Simulation summary

formula & space group & system & functional & remark & result \\
\hline
BH3* → BH2* + H* step on ruthenium(0001) carrying 3.1 preadsorbed N,N'-dimethylacetamidinate (Me-amd) ligands per nm² & - & 1.59 nm² cell, Me-amd: N,N'-dimethylacetamidinate & RPBE//rev-vdW-DF2 & not checked against measurements & reaction energy (each species adsorbed separately) 0.01 eV \\
a single Ni adatom at a close-packed step of Pt(100) & - & - & r²SCAN+rVV10 & this method missed its lab check on barriers & hopping barrier on the upper terrace 0.955 eV; hopping barrier along the step's foot 0.656 eV; barrier for descending the step by a hop, from its upper edge 1.038 eV; Ehrlich-Schwoebel barrier by a hop (descent saddle less terrace saddle) 0.173 eV; barrier for descending the step by exchange, from its upper edge 0.881 eV; Ehrlich-Schwoebel barrier by exchange (descent saddle less terrace saddle) 0.016 eV \\
β-Si3N4(0001) with 6.0 Si-H and 6.0 NH per nm² & - & band of the antisymmetric Si-N stretch of NH bonded to two Si (mixed with the bend of SiH bonded to three N; bend of NH bonded to two Si; 9 modes per cell), 1.5 nm² surface cell & r²SCAN+rVV10 & - & share of the named motion in the band 63 % \\
the product complex of the gas-phase ligand exchange Hf(CH3O)4 + SiH2Cl2 → Hf(CH3O)3Cl + SiH2ClOCH3 & - & singlet & ωB97X-D3(BJ) & - & entropy at 298 K and 1 bar relative to the separated reactants -191.8 J/(mol K); O-Si distance (additional bond between the two reactants) 1.93 Å; O-Si Mayer bond order (additional bond between the two reactants) 0.50; total Hirshfeld charge on the first reactant's atoms 0.31 e \\
gas-phase protolysis WHCp2(OH) + H2O → WCp2(OH)2 + H2 & - & - & PW6B95-D3(BJ)//ωB97X-D3(BJ) & the same calculation in ωB97M-V missed its lab check on activation energies & activation enthalpy at 298 K (from separated reactants, singlet path) 190.7 kJ/mol \\
Si dangling-bond defect backed by Ge, O and Si, one each, near the interface of HfO2/SiO2 on Si0.5Ge0.5(001) strained to Si & - & 0.4 Å into the Si0.5Ge0.5 from interface 4, the lower (001) face of Si0.5Ge0.5 against SiO2, total charge 0, reaction: among the atoms of Si• + HF, a step that breaks Hf-F and forms Si-F & RPBE & one path at one site in one model; a more direct path may be much lower; the products have a lower arrangement; not checked against measurements & reverse barrier 0.62 eV \\
wurtzite AlN & P63mc & B on Al's site next to Ge on Al's site, charge -1, atom: B with 3 N at 1.39 to 1.57 Å, part of the defect & r²SCAN ΔSCF & such values missed their lab check, which had only other elements & core-level B 1s binding-energy shift (relative to B on Al's site at charge 0) -2.08 eV; initial-state part of the B 1s shift (relative to B on Al's site at charge 0) -1.95 eV; final-state (screening) part of the B 1s shift (relative to B on Al's site at charge 0) -0.13 eV \\
α-Al2O3 & R-3c & H on O's site, charge -2, 1 unpaired electron, H relaxed off the site, like an interstitial beside a vacancy, no free-carrier scattering, 1e20 defects/cm³, 300 K, relaxation-time approximation & r²SCAN + T-matrix and Boltzmann transport & this method missed its lab check on dopants that give free carriers; the defect's scattering is probably a little low; leaves out scattering by the defect's spin or reorientation & phonon frequency (below which 50% of the heat is carried) 4.5 THz; phonon mean free path (below which 50% of the heat is carried) 33 nm \\